Simulation summary

1. HfO2 in Pca21, Sc on Hf's site next to Si on Hf's site, charge 0, spin 1/2, about C1 symmetry: DD-PBE0 on HSE06 geometries (remark: a lower, rearranged state exists; the electron may be partly the host's own) total spin-up minus spin-down population of the Hf atoms -0.01 electrons, total spin-up minus spin-down population of the O atoms 1.02 electrons, total spin-up minus spin-down population of the Sc atoms 0.00 electrons, total spin-up minus spin-down population of the Si atoms -0.01 electrons
2. HZO (HfZrO₄) in Pc, O self-interstitial paired with W substituting for Hf (Oᵢ–W_Hf), polar orthorhombic polymorph, (001) planes occupied alternately by hafnium and zirconium, defect with net charge +1, electron spin 1/2 and symmetry close to C1: HSE06 (remark: this charge is never the stable one) total spin-up minus spin-down population of the Hf atoms 0.00 electrons, total spin-up minus spin-down population of the O atoms 1.03 electrons, total spin-up minus spin-down population of the W atoms -0.03 electrons, total spin-up minus spin-down population of the Zr atoms 0.00 electrons